Simulation summary

Q: What does r²SCAN+SOC give for holes in BaGa2Se4 (Cccm)?
A: The absolute Seebeck coefficient S(T = 900 K) at doping level N = 1e+18 cm⁻³ is 704 μV/K, the absolute Seebeck coefficient S(T = 900 K) at doping level N = 1e+19 cm⁻³ is 506 μV/K, the absolute Seebeck coefficient S(T = 900 K) at doping level N = 1e+20 cm⁻³ is 312 μV/K and the absolute Seebeck coefficient S(T = 900 K) at doping level N = 1e+21 cm⁻³ is 131 μV/K.

Task: estimate the HSE06+SOC result for electrons in Be2Sn2As3P (C2).
Answer: absolute Seebeck coefficient S(T = 900 K) at doping level N = 1e+18 cm⁻³ -631 μV/K, absolute Seebeck coefficient S(T = 900 K) at doping level N = 1e+19 cm⁻³ -435 μV/K, absolute Seebeck coefficient S(T = 900 K) at doping level N = 1e+20 cm⁻³ -252 μV/K and absolute Seebeck coefficient S(T = 900 K) at doping level N = 1e+21 cm⁻³ -133 μV/K

Task: estimate the r²SCAN+SOC result for electrons in Ag2SiTe3 (Cmc21) (remark: The undoped crystal's own electrons and holes change the coefficient by 10 μV/K or more up to 10¹⁹ per cm³ at 900 K, and the second set's often at heavier doping and lower temperature too. Those values hang on the gap, and on giving electrons and holes the same relaxation time. r2SCAN usually makes a gap too narrow. HSE06 gives these bands a gap of 1.12 eV).
Answer: absolute Seebeck coefficient S(T = 900 K) at doping level N = 1e+18 cm⁻³ -190 μV/K, absolute Seebeck coefficient S(T = 900 K) at doping level N = 1e+19 cm⁻³ -464 μV/K, absolute Seebeck coefficient S(T = 900 K) at doping level N = 1e+20 cm⁻³ -294 μV/K and absolute Seebeck coefficient S(T = 900 K) at doping level N = 1e+21 cm⁻³ -122 μV/K

Task: estimate the HSE06+SOC result for electrons in CaCuScSe3 (P21/m).
Answer: absolute Seebeck coefficient S(T = 900 K) at doping level N = 1e+18 cm⁻³ -585 μV/K, absolute Seebeck coefficient S(T = 900 K) at doping level N = 1e+19 cm⁻³ -392 μV/K, absolute Seebeck coefficient S(T = 900 K) at doping level N = 1e+20 cm⁻³ -196 μV/K and absolute Seebeck coefficient S(T = 900 K) at doping level N = 1e+21 cm⁻³ -51 μV/K